Calculated properties

When monoclinic Cu₂MgSTe₃Ti (space group Cm) is calculated with HSE06, the a is 8.520 angstrom, the lattice parameter b is 8.466 angstrom, the length of lattice vector c is 7.168 angstrom, the volumetric mass density is 4.852 g cm⁻³, the mean distance to the closest neighbouring atom is 2.438 angstrom and the mean interatomic distance between titanium and its 4 nearest neighbouring atoms is 2.528 angstrom. When the (101̄0) facet of hexagonal CsI₃V (space group P6₃/mmc) (13.8 Å thick) is calculated with r2SCAN+D3(BJ)-ATM (remark: not the ground state), the ionization potential (IP) is 3.8 eV. When the (101) surface of PdNiSn4 (space group P4/mmm) (3.7 Å film) is calculated with HSE06 (remark: doubtful), the vacuum work function is 4.3 eV. When the (110) facet of tetragonal AgRh₂Si (space group P4/mmm) (8.1 Å thick) is calculated with r²SCAN, the surface energy γ is 1.7 J/m2. We ran r²SCAN on trigonal Au₂BiCu₄Sn₅ (space group P3m1) and found that its near-Fermi-level density of states (DOS, window half-width ≈ 0.4 eV) is 0.351 states/eV per atom. When the (110) facet of cubic CoGaGeRu (space group F4̄3m) (10.4 Å thick) is calculated with LDA (remark: doubtful: it includes the strain energy of another functional's geometry), the surface energy γ is 1.5 J/m2. When hexagonal Al₃Ir₂RhZr₃ (space group P6̄2m) is calculated with r2SCAN+SOC (remark: doubtful: it includes the strain energy of another functional's geometry), the heat of formation is -1.0 eV/atom. When a Cl dopant on a F site in cubic F₆InLa (space group Fm3̄m) (substituted fraction x = 1/24) is calculated with HSE06 (remark: doubtful: it includes the strain energy of another functional's geometry), the substitution energy E_sub is 2.4 eV. We ran SevenNet-0 (machine-learned potential) on tetragonal Au₃Pd₄Sc (space group I4/mmm) and found that its heat of formation is -0.5 eV/atom. We ran r2SCAN+SOC on a thin (001)-oriented layer of Cu₂Pt (around 11 angstroms thick, outermost copper swapped out for iron) and found that its magnetic moment per atom is 0.6 μB/atom. We ran r²SCAN on Ca substituting for Ga (site 2 of 2) in SrGa4O7 (space group C2/c) (1 in 8) and found that its M_tot per cell is 1 μ_B and its highest spin moment of any atom is 0.641 μ_B. We ran GGA-PBEsol on tetragonal In₄Rh (space group P4/mmm) and found that its compression modulus is 70 GPa. When the (112̄0) facet of rhombohedral PbSe₂Sn (space group R3̄m) (10.6 Å thick) is calculated with mBEEF (remark: doubtful: it includes the strain energy of another functional's geometry), the surface energy γ is 0.4 J/m2. We ran r²SCAN on a Bi dopant on a W site in tetragonal Co₈MoNbW₂ (space group P4̄m2) (substituted fraction x = 1/4) and found that its a is 4.772 angstrom, its length of lattice vector c is 6.750 angstrom, its average of the 16 shortest interatomic distances from the doping site is 2.887 angstrom and its relative change in volume per atom is 2.469 %. When the (100) facet of triclinic Ni₂Pd₁₃ (space group P1̄) (9.3 Å thick) is calculated with GGA-PBEsol, the vacuum work function is 5.0 eV. When the (010) surface of BaAuSbTe3 (space group P21/m) (4.4 Å film) is calculated with vdW-DF2, the electron affinity is 4.0 eV. We ran rVV10 on an isolated sheet of monoclinic Hf₂S₄Se₂Zr (space group Cm) (1-layer-thick film) and found that its hole conductivity effective mass (directional harmonic mean) is 0.227 mₑ. When monoclinic Ca₂O₈SrV₂ (space group C2/m) is calculated with LDA, the conduction-band effective mass is 1.79 mₑ. When an O dopant on a N site (site 8 of 8) in monoclinic ordered Sc₀.₁₂₅In₀.₃₇₅Ga₀.₅N (space group Pm) (substituted fraction x = 1/16) is calculated with LDA (remark: doubtful: it includes the strain energy of another functional's geometry), the substitution energy E_sub is -1.3 eV. We ran HSE06+D3(BJ) on monoclinic ordered In₀.₅Ga₀.₅Se₀.₇₅Te₀.₂₅ (space group Pm) and found that its average volume per atom is 27 Å3/atom. When a Mn dopant on a Co site in tetragonal Al₅CoSc (space group P4/mmm) (substituted fraction x = 1/4) is calculated with GGA-PBEsol, the near-Fermi-level density of states (DOS, window half-width ≈ 0.4 eV) is 0.398 states/eV per atom. We ran r²SCAN on the (001) facet of tetragonal LaZr₈ (space group I4/mmm) (4.5 Å thick) and found that its mean distance to the closest neighbouring atom is 3.020 angstrom, its film thickness t from the outermost nuclear positions is 3.375 angstrom and its minimum atomic pair distance r_min is 2.935 angstrom. We ran BLYP on hexagonal Sn₂V (space group P6₂22) (remark: doubtful: it includes the strain energy of another functional's geometry) and found that its heat of formation is 0.5 eV/atom. We ran HSE06 on Ca3PClIBr (space group Pmmm) and found that its compression modulus is 37 GPa. When monoclinic PbSSeSn (space group Pm) is calculated with r2SCAN+rVV10, the average interlayer spacing is 11.63 angstrom. We ran GGA-PBEsol on tetragonal CrHf₂In (space group P4/mmm) and found that its minimum optical phonon frequency ω_min at the Γ point (imaginary modes negative) is 84.91 cm^-1. When the (110) facet of NaCl-type barium polonide (10.0 Å thick) is calculated with HSE06, the surface energy γ is 0.5 J/m2. We ran r²SCAN on a Sn dopant on a Sb site (site 3 of 5) in trigonal AsGa₄In₂Sb₅ (space group P3m1) (substituted fraction x = 1/15) and found that its a is 4.350 angstrom, its length of lattice vector c is 21.76 angstrom, its average of the 4 shortest interatomic distances from the doping site is 2.711 angstrom and its relative change in volume per atom is -0.541 %. We ran SCAN+rVV10 on orthorhombic ordered ZrI₀.₅Cl₀.₅Br₂ (space group Amm2) and found that its average volume per atom is 32 Å3/atom. When the (112̄0) facet of hexagonal AsKRb₂ (space group P6₃/mmc) (14.6 Å thick) is calculated with HSE06, the mean distance to the closest neighbouring atom is 3.435 angstrom, the film thickness t from the outermost nuclear positions is 12.22 angstrom and the minimum atomic pair distance r_min is 3.204 angstrom. When the (0001) facet of hexagonal Pt₃V (space group P6₃/mmc) (4.5 Å thick) is calculated with HSE06, the calculated bandgap is 0.0 eV. When cubic ordered FeCo₂In₀.₇₅Ga₀.₂₅ (space group Pm3̄m) is calculated with LDA, the magnetic moment per atom is 1.3 μB/atom.